Computed values

r²SCAN+rVV10 predicts that Y3BiTe2 (Immm) has a volume of 29.7 Å³/atom.

DFT (r2SCAN) predicts that TaNbRu2Sb2 (Pm) has a computed least direct gap with spin-orbit coupling of 0.87 eV.

r²SCAN+rVV10 predicts that BaIn2Se4 (Fddd) has an electrons per atom (filled shells, Ba 5p) of 6.0, a band centre from the valence band top (filled shells, Ba 5p) of -12.06 eV, an electrons per atom (filled shells, In 5s) of 1.0, a band centre from the valence band top (filled shells, In 5s) of -5.43 eV, an electrons per atom (filled shells, In 5p) of 1.6 and an electrons per atom (filled shells, Se 4p) of 4.8.

r²SCAN+rVV10 predicts that Ba2LaSnS5 (Cmc21) has a plasma frequency of 2.06 eV, a rms Fermi velocity of 9.23 ×10⁵ m/s, a resistivity times mean free path of 108 ×10⁻¹⁶ Ω m², a lowest plasma frequency of 0.04 eV, a highest plasma frequency of 3.55 eV and a resistivity times mean free path along best axis of 36.4 ×10⁻¹⁶ Ω m².